Computed values

## Ni/Si-terminated NiSi(111) with an adlayer of F atoms, 1.16 nm² surface supercell
optB88-vdW//rev-vdW-DF2 results
remark: not checked against measurements
mean energy of formation per adsorbate from F2(g) at 0.9 per nm²: -4.52 eV
mean energy of formation per adsorbate from F2(g) at 2.6 per nm²: -4.52 eV
mean energy of formation per adsorbate from F2(g) at 5.2 per nm²: -4.32 eV
mean energy of formation per adsorbate from F2(g) at 7.8 per nm²: -4.14 eV
mean energy of formation per adsorbate from F2(g) at 10.4 per nm²: -3.97 eV

## (CH3)3CN(ads) on tetragonal MoSi2(112), Si termination, 1.24 nm² surface supercell
rev-vdW-DF2 results
remark: not checked against measurements
average formation energy per adsorbate at a coverage of 0.8 nm⁻², relative to gas-phase CH4, NH3 and H2: 1.70 eV
average formation energy per adsorbate at a coverage of 1.6 nm⁻², relative to gas-phase CH4, NH3 and H2: 1.74 eV
average formation energy per adsorbate at a coverage of 2.4 nm⁻², relative to gas-phase CH4, NH3 and H2: 1.90 eV
average formation energy per adsorbate at a coverage of 3.2 nm⁻², relative to gas-phase CH4, NH3 and H2: 2.12 eV
average formation energy per adsorbate at a coverage of 4.0 nm⁻², relative to gas-phase CH4, NH3 and H2: 2.50 eV

## adsorbed layer of N atoms on W(110), 1.14 nm² surface supercell
rev-vdW-DF2 results
mean energy of formation per adsorbate from N2(g) at 0.9 per nm²: -1.93 eV
mean energy of formation per adsorbate from N2(g) at 5.3 per nm²: -1.98 eV
mean energy of formation per adsorbate from N2(g) at 7.0 per nm²: -1.96 eV
mean energy of formation per adsorbate from N2(g) at 8.8 per nm²: -1.81 eV
mean energy of formation per adsorbate from N2(g) at 10.5 per nm²: -1.63 eV
mean energy of formation per adsorbate from N2(g) at 12.3 per nm²: -1.46 eV

## adsorbed layer of O atoms on Cu(111), 0.9 nm² surface supercell
RPBE//rev-vdW-DF2 results
remark: the surface itself rearranges; may be far too high, as forms that rebuild the surface were set aside
mean energy of formation per adsorbate from O2(g) at 12.2 per nm²: -0.60 eV

## overlayer of CH3CH(CH2)CH3 on Al-terminated Al3Ti(110), 1.4 nm² surface supercell
r2SCAN+rVV10//rev-vdW-DF2 results
remark: not checked against measurements
E_f per adsorbate at 0.7 nm⁻² (average, referenced to CH4(g) and H2(g)): 2.63 eV
E_f per adsorbate at 2.9 nm⁻² (average, referenced to CH4(g) and H2(g)): 2.51 eV
E_f per adsorbate at 3.6 nm⁻² (average, referenced to CH4(g) and H2(g)): 2.52 eV
E_f per adsorbate at 4.3 nm⁻² (average, referenced to CH4(g) and H2(g)): 2.51 eV
E_f per adsorbate at 5.0 nm⁻² (average, referenced to CH4(g) and H2(g)): 2.77 eV
E_f per adsorbate at 5.7 nm⁻² (average, referenced to CH4(g) and H2(g)): 3.08 eV

## an adlayer of CHC on Al-terminated θ-CuAl2(001), 1.46 nm² cell
RPBE//rev-vdW-DF2 results
remark: not checked against measurements; the surface itself rearranges; the thin slab's top layer has slid
E_f per adsorbate at 5.5 nm⁻² (average, referenced to CH4(g) and H2(g)): 3.97 eV

## an adlayer of Al(CH3) on Al/Ni-terminated NiAl(110), 0.94 nm² cell
optB88-vdW//rev-vdW-DF2 results
remark: not checked against measurements
integral formation energy per adsorbate at 7.5 nm⁻², Al(s)/CH4(g)/H2(g) references: -0.40 eV
integral formation energy per adsorbate at 8.5 nm⁻², Al(s)/CH4(g)/H2(g) references: -0.34 eV
integral formation energy per adsorbate at 9.6 nm⁻², Al(s)/CH4(g)/H2(g) references: -0.09 eV

## an adlayer of atomic Si on Ir(211), 1.09 nm² cell
optB88-vdW//rev-vdW-DF2 results
remark: at best metastable in rev-vdW-DF2
E_f per adsorbate at 16.4 nm⁻² (average, referenced to SiH4(g) and H2(g)): -0.86 eV